Computed values

Calculations on Zn in solid solution in IrO2 (iridium dioxide) (P42/mnm, No. 136) (chemical-potential range limited by precipitation of the pure elements or by vacancies forming spontaneously, without other compounds as competing phases) with r2SCAN (remark: this method missed its lab check; this route is in doubt) yield a Q (V_Ir mechanism, equilibrium, Ir-rich, from the most stable site) of 8.09 eV and a Q (V_Ir mechanism, equilibrium, O-rich, from the most stable site) of 5.23 eV.

Calculations on dissolved Rh in IrSi (Pnma) (rich limits set by the pure elements or spontaneous vacancies, ignoring other compounds) with PBEsol on r2SCAN geometries (remark: the same calculation in r2SCAN missed its lab check; this route is in doubt) yield a Q (V_Ir mechanism, equilibrium, Ir-rich, from the most stable site) of 4.71 eV, a Q (V_Si mechanism, equilibrium, Ir-rich, from the most stable site) of 4.69 eV, a Q (V_Ir mechanism, equilibrium, Si-rich, from the most stable site) of 3.26 eV and a Q (V_Si mechanism, equilibrium, Si-rich, from the most stable site) of 9.05 eV.